Simulation summary

At the PBEsol on HSE06 geometries level, Ir on Zr's site in monoclinic ZrO2 (space group P21/c) (charge +2, spin 3/2, about C1 symmetry, nucleus: O with 1 Ir at 1.87 Å and 2 Zr at 2.18 to 2.25 Å, 1.87 Å from the atom with the most spin) shows a ¹⁷O A_iso of -4.50 MHz, an anisotropic ¹⁷O hyperfine coupling constant b (A∥ = a + 2b) of 7.33 MHz, a ¹⁷O quadrupolar coupling constant CQ of -4.62 MHz and a Voronoi spin population of the atom of 0.281 electrons.